First-principles data

formula & system & functional & remark & absolute IR intensity A per cell (E-field perpendicular to the surface) [km/mol] \\
\hline
low-cristobalite SiO2(101) (single-silanol coverage: 4.9 nm⁻²) & band of the bend of OH bonded to Si (mixed with the Si-O stretch of OH bonded to Si; the lower in wavenumber of 2 such; 3 modes per cell) at the reacting site after the step O-H* + Hf(OMe)4 → O-Hf(OMe)3* + MeOH, computational cell 1.6 nm² in area & rev-vdW-DF2 & not checked against measurements; the product may have lower forms & 150 \\